{"formula": "Yb3SiO", "sg": "Pnma, No. 62", "xc": "r²SCAN+rVV10", "net magnetization [μB per atom]": 0.0}